- MoP2Tc (Pmm2, No. 25): r2SCAN meta-GGA bulk modulus B0 234 GPa
- Be4S4Sn (P3m1, No. 156): r2SCAN+rVV10 D_calc 3.30 g/cm^3, formation energy ΔEcp relative to the most competing phases 34 meV per atom, cohesion energy 4.55 eV/atom, DOS at EF 0.05 per eV per atom
- As2LaLiSr (P63mc, No. 186): r2SCAN+rVV10 elastic shear modulus 37 GPa, Young modulus 90 GPa
- Ge3In2Sb2 (Pc, No. 7): r2SCAN+rVV10 volume per atom 29.3 Å3/atom
- As2S2Te (P21/c, No. 14): r2SCAN+rVV10 volume per atom 26.1 Å3/atom
- HfTi2 (P6/mmm), (11-20) surface: r2SCAN meta-GGA work function Φ 4.21 eV
- Al3O6Sb (P-3, No. 147): r2SCAN+rVV10 net magnetization 0.00 μB/atom
- Sn2Ge2Sb5 (R-3m): r2SCAN+rVV10 D_calc 6.11 g/cm^3, formation energy ΔEcp relative to the most competing phases 35 meV per atom, cohesion energy 3.20 eV/atom, DOS at EF 0.07 per eV per atom
- GeTa2O7 (P21/c): r2SCAN+rVV10 D_calc 8.26 g/cm^3, formation energy ΔEcp relative to the most competing phases 30 meV per atom, cohesion energy 6.80 eV/atom
- Gd2O5Ta (P21/c, No. 14): r2SCAN meta-GGA volume per atom 12.5 Å3/atom
- Ru2TaV (I4/mmm, No. 139): DFT (PBEsol) net magnetization 0.00 μB/atom
- Ba2CrKNaO12Ru2Ta (Cmme, No. 67): r2SCAN meta-GGA E_f -2.24 eV/atom